Simulation summary

* cathodic half-reaction [AsO2(C2O4)(OH)]²⁻ + 2 H⁺ + 2 e⁻ → [AsO(C2O4)(OH)]²⁻ + H2O in aqueous medium, ligand, in any protonation state: oxalate: ωB97M-V/SMD//B3LYP-D4 with 12 explicit outer waters (remark: the method's mean absolute error on like measurements is 0.19 V) standard reduction potential vs SHE 0.43 V
* gaseous SbH(tBu)2, name: bis(tert-butyl)hydridoantimony: ωB97X-D3(BJ) zero-point energy 6.846 eV
* missing O atom near the SiO2-on-4H-SiC interface on the polar faces (model 3), 0.6 Å into the amorphous SiO2 from interface 2, the C face, (000-1), of 4H-SiC against SiO2, total charge 0, reaction: Si-C + H2O → Si-OH + H-C: RPBE + transition-state theory with a kT/h prefactor (remark: one path at one site in one model; the bonds that change differ from those named; may include a change elsewhere in the stack; not checked against measurements) log10 of the zero-point-corrected forward rate per second (at 125 °C) -24.8, log10 of the zero-point-corrected forward rate per second (at 400 °C) -9.2, log10 of the zero-point-corrected reverse rate per second (at 125 °C) -26.5, log10 of the zero-point-corrected reverse rate per second (at 400 °C) -10.2
* RuAl/Hf0.5Zr0.5O2/RuAl capacitor (polar Pca2_1 (001) film, (110) electrodes, short-circuited), 8 cation planes thick, ordered alloy, CsCl-type RuAl strained to fit the film, abrupt single-domain model, polarization counted from cubic fluorite, with 1 O added for each outermost cation at its top interface, polarized away from the top interface, planes counted from the interface that the polarization points away from: r2SCAN+rVV10 (remark: not checked against measurements; an electrode reconstructed) mean cation Bader charge in cation plane 1 2.66 e, mean cation Bader charge in cation plane 2 2.67 e, mean cation Bader charge in cation plane 3 2.67 e, mean cation Bader charge in cation plane 4 2.67 e, mean cation Bader charge in cation plane 5 2.67 e, mean cation Bader charge in cation plane 6 2.67 e
* interstitial Zn in amorphous ZrSiO4, net charge +1, mean of per-cell minimum-energy sites: r2SCAN meta-GGA (remark: a learned potential made the glass; charge or spin leaves the guest in some cells) Bader charge of Zn 1.08 e, net spin moment 1 μB
* GaN(0001) with three F for every four top Ga atoms, etch step *GaF + *N + HF(g) + H2O(g) → *GaF-F + *N-H + H2O(g), where F is shared with Ga (HF splitting its H-F bond over GaF and N, with H2O as the proton's relay), one N at the site coordinated before the step to Ga at 1.95, 1.97, 1.98 and 1.99 Å, 1.05 nm² simulation cell: RPBE//r2SCAN+rVV10 (remark: not checked against measurements; a barrierless path may exist; a higher saddle may lie on the way; a lower path may exist; other bonds change too; the barrier may be largely the molecule's release from another site; the polar slab has an unscreened field; the saddle covers only a later part of the step) activation barrier (from the adsorbed state) 2.51 eV, transition-state energy (relative to the separated reactants) 0.70 eV
* P_Si near the Si4O5N2/Si(001) interface, 1.6 Å into the amorphous Si4O5N2 from interface 2, at a site bonded to 1 N + 3 O, Fermi level at the VBM of Si, against black P and Si: HISS (remark: one site in one model; includes a wider rearrangement of the stack; not checked against measurements) formation energy (charge 0) 3.93 eV, formation energy (charge -1) 5.67 eV
* free-standing wurtzite (P6_3mc) ZnO(0001) slab with 7 cation layers, 2 × 2, OH⁻ and H⁺ adsorbed on the positive and negative faces respectively, 2 of each per cell, 1 Ca for Zn per 36 Å² cell in the middle layers: one-shot HSE06 on r2SCAN+rVV10 orbitals and geometries (remark: not checked against measurements) solution energy (taking up rock-salt CaO and giving off wurtzite ZnO) 0.742 eV per Ca